{"compound": "a 6-atom Ti cluster on monolayer MoTe2", "system": "lowest heaped or upright form", "method": "r2SCAN+rVV10", "d_min(Ti-Ti) in the cluster [Å]": 2.47, "distance to the nearest surface Te atom [Å]": 2.65, "net spin magnetization of the cluster by Hirshfeld partitioning [μB]": 2.6, "binding energy of the cluster to the surface, relative to the free cluster in the same frozen geometry (positive if bound) [eV]": 6.07}
{"compound": "2-atom titanium cluster supported on clean CoSi2(111) with Si-Co-Si trilayer termination", "system": "minimum-energy surface-parallel geometry", "method": "r2SCAN+rVV10", "d_min(Ti-Ti) in the cluster [Å]": 2.60, "distance to the nearest surface Co atom [Å]": 2.19, "sum of the Bader charges of the cluster atoms [e]": 2.13, "net spin magnetization of the cluster by Hirshfeld partitioning [μB]": 1.5, "binding energy of the cluster to the surface, relative to the free cluster in the same frozen geometry (positive if bound) [eV]": 9.47}